FeOF (iron oxyfluoride) in No. 127 | r2SCAN+U | ρ: 3.64 g/cm³ | energy above the convex hull of competing phases: 172 meV/atom [measured: FeOF (rutile, P42/mnm): density = 4.56 g/cm³ (X-ray density, X-ray cell)]
MnInCrI6 in P-31c | r2SCAN+U+rVV10 | ρ: 5.31 g/cm³ | energy above the convex hull of competing phases: 104 meV/atom | density of states at the Fermi energy: 0.08 per eV per atom
Mn5O8 in No. 12 | r²SCAN | ρ: 5.00 g/cm³ | energy above the convex hull of competing phases: -11 meV/atom | cohesion energy: 5.06 eV per atom [measured: density = 4.85 g/cm³ (monoclinic, 293 K)]
Ca6Ni23 in No. 225 | r²SCAN | ρ: 6.57 g/cm³ | energy above the convex hull of competing phases: 60 meV/atom | cohesion energy: 4.16 eV per atom | density of states at the Fermi energy: 1.30 per eV per atom